{"formula": "CrRh3", "sg": "Pm-3m, No. 221", "case": "(111) slab, d_slab = 4.3 Å", "xc": "r²SCAN+rVV10", "remark": "doubtful", "work function [eV]": 5.0}
{"formula": "HgAs2", "sg": "P-3m1, No. 164", "case": "(11-20) slab, d_slab = 9.2 Å", "xc": "hybrid DFT (HSE06)", "ionization energy [eV]": 4.9}
{"formula": "Pd3InAs", "sg": "P1, No. 1", "case": "neutral Pd vacancy (V(Pd)) (site 6 of 6), relative to the pure elements, supercell of 30 atoms", "xc": "AM05", "remark": "doubtful: it includes the strain energy of another functional's geometry", "formation energy [eV]": 1.5}
{"formula": "Cu3N", "sg": "Pm-3m", "case": "Si substituting for N, 11.1% Si", "measured": "undoped Cu3N (anti-ReO3, Pm-3m): optical gap = 1.92 eV (UV-vis absorption)", "xc": "HSEsol", "calculated widest gap near the Fermi level [eV]": 0.343, "calculated gap between filled and empty levels [eV]": 0.223, "net spin moment of the cell [μB]": 1, "largest spin moment on one atom [μB]": 0.156}
{"formula": "ScPtZn", "sg": "P-62m", "xc": "DFT (PBEsol)", "density of states within about 0.4 eV of the Fermi level [states/eV per atom]": 0.676}
{"formula": "Ba2ThS6", "sg": "P42/nmc", "case": "(100) surface, 8.2 Å film", "xc": "hybrid DFT (HSE06)", "electron affinity [eV]": 3.1}
{"formula": "IrPdSi2", "sg": "P21/m, No. 11", "case": "(010) slab, d_slab = 10.5 Å", "xc": "DFT (PBEsol)", "surface energy [J/m²]": 2.1}
{"formula": "ZrPd2Cu", "case": "(100) film, about 8 Å thick ({110} on the underlying tetragonal axes)", "xc": "hybrid DFT (HSE06)", "work function [eV]": 4.0}
{"formula": "ZnMoO4", "case": "substitutional Li on the Zn site (Li(Zn)) in a sheet, sublattice concentration 1/6", "xc": "DFT (r2SCAN)", "remark": "doubtful", "work function [eV]": 8.3}
{"formula": "BaSr5O6", "sg": "C2/m", "case": "(010) surface, 5.5 Å film", "xc": "SG4", "remark": "doubtful: it includes the strain energy of another functional's geometry", "surface energy [J/m²]": 1.4}
{"formula": "MgBe2Te3", "sg": "Cc, No. 9", "xc": "r²SCAN+D3(BJ)", "electron effective mass [electron masses]": 0.36}
{"formula": "CaMoSiO5", "sg": "C2/c, No. 15", "case": "neutral O vacancy (V(O)) (site 2 of 3), periodic cell with 32 atoms", "xc": "hybrid DFT (HSE06)", "remark": "doubtful", "calculated widest gap near the Fermi level [eV]": 1.021}
{"formula": "Fe4NiAl5", "sg": "P4/mmm, No. 123", "case": "(110) slab, d_slab = 6.1 Å", "xc": "DFT (PBEsol)", "magnetic moment [μB per atom]": 0.6}
{"formula": "NiO2", "case": "2D sheet", "xc": "HISS", "calculated widest gap near the Fermi level [eV]": 3.918, "calculated gap between filled and empty levels [eV]": 3.918}
{"formula": "La2Ag4InGa3", "sg": "P-4m2", "case": "neutral La vacancy, 30-atom cell", "xc": "r²SCAN+D3(BJ)-ATM", "density of states within about 0.4 eV of the Fermi level [states/eV per atom]": 0.523}
{"formula": "Ba3ZrTa2O9", "sg": "P4/mmm, No. 123", "xc": "MS-PBEl", "density of states within about 0.4 eV of the Fermi level [states/eV per atom]": 0.189}
{"formula": "MgSc2Zn", "sg": "P4mm", "xc": "DFT (PBEsol)", "remark": "without LO-TO splitting", "highest zone-center phonon [cm⁻¹]": 238}
{"formula": "Zn3Ta2O8", "sg": "C2/c, No. 15", "xc": "DFT (LDA)", "remark": "doubtful: it includes the strain energy of another functional's geometry", "formation energy [eV per atom]": -2.7}
{"formula": "CsRbTe3", "sg": "Cc", "case": "neutral Cs-on-Rb antisite, 30-atom cell", "xc": "hybrid DFT (HSE06)", "calculated widest gap near the Fermi level [eV]": 1.118, "calculated gap between filled and empty levels [eV]": 1.118}
{"formula": "Ag2GaS3", "sg": "Cc, No. 9", "case": "(010) slab, d_slab = 12.0 Å", "xc": "r²SCAN-L", "remark": "doubtful: it includes the strain energy of another functional's geometry", "surface energy [J/m²]": 0.5}
{"formula": "TaNb7", "sg": "I4/mmm, No. 139", "xc": "optB88-vdW", "density of states within about 0.4 eV of the Fermi level [states/eV per atom]": 1.439}
{"formula": "CsRbSb2S4", "sg": "C2", "case": "(100) surface, 11.8 Å film", "xc": "hybrid DFT (HSE06)", "ionization energy [eV]": 5.1}
{"formula": "Hf2Si", "sg": "I4/mcm, No. 140", "case": "substitutional W on the Si site (W(Si)), sublattice concentration 1/8", "xc": "DFT (PBEsol)", "density of states within about 0.4 eV of the Fermi level [states/eV per atom]": 0.659}
{"formula": "CaNiSi3", "sg": "I4mm", "xc": "DFT (r2SCAN)", "lattice constant a [Å]": 4.060, "lattice constant c [Å]": 9.665}